## rhombohedral BiI₃, atomically thin sheet, 3L
r2SCAN+rVV10 results
CBM depth below vacuum: 3.9 eV